{"compound": "SrC2-II", "space_group": "C2/c, #15", "method": "RPBE", "lowest optical phonon frequency at Γ (imaginary shown as negative) [1/cm]": 64.17}
{"compound": "TiSiC2", "space_group": "P3m1", "system": "+1% uniaxial strain along [0001], other dimensions held", "method": "PET-MAD-S 1.6 (machine-learned potential)", "lowest optical phonon frequency at Γ (imaginary shown as negative) [1/cm]": 232.1}
{"compound": "FePtPd2", "space_group": "Fm-3m, #225", "method": "EAM (force field)", "lowest optical phonon frequency at Γ (imaginary shown as negative) [1/cm]": 150.2}
{"compound": "ordered Si0.5Sn0.5", "space_group": "P6_3mc, #186", "system": "+1% isotropic strain within the (0001) plane", "method": "CHGNet 0.3.0 (machine-learned potential)", "lowest optical phonon frequency at Γ (imaginary shown as negative) [1/cm]": 69.14}
{"compound": "ordered Sc0.5In0.5N", "space_group": "P-3m1, #164", "system": "uniaxial [0001] strain of +1.2%", "method": "DFT-PBE", "lowest optical phonon frequency at Γ (imaginary shown as negative) [1/cm]": 70.40}
{"compound": "C", "system": "2D slab, +2% in-plane uniaxial strain perpendicular to the shortest lattice vector", "method": "GFN1-xTB (tight binding)", "lowest optical phonon frequency at Γ (imaginary shown as negative) [1/cm]": 775.4}
{"compound": "MoB2", "space_group": "P63/mmc", "method": "MACE-MPA-0 (machine-learned potential)", "lowest optical phonon frequency at Γ (imaginary shown as negative) [1/cm]": 123.9}
{"compound": "ordered Hg0.5Zn0.5Te", "space_group": "P-4m2, #115", "system": "+3% (110) biaxial strain, out-of-plane dimension fixed", "method": "PET-OMat-S (machine-learned potential)", "lowest optical phonon frequency at Γ (imaginary shown as negative) [1/cm]": 33.12}
{"compound": "ZrSiGe2", "space_group": "Pmm2, #25", "method": "DFT (LDA)", "lowest optical phonon frequency at Γ (imaginary shown as negative) [1/cm]": -75.89}
{"compound": "antiperovskite Cr3GaN", "space_group": "Pm-3m", "system": "-2.4% biaxial strain in the (001) plane", "method": "SevenNet-0 (machine-learned potential)", "lowest optical phonon frequency at Γ (imaginary shown as negative) [1/cm]": 36.70}
{"compound": "HfNbSi2", "space_group": "Pmc2_1, #26", "method": "PET-OMAD-S (machine-learned potential)", "lowest optical phonon frequency at Γ (imaginary shown as negative) [1/cm]": 111.8}
{"compound": "cinnabar-type HgTe", "method": "PET-OMAD-S (machine-learned potential)", "lowest optical phonon frequency at Γ (imaginary shown as negative) [1/cm]": 17.79}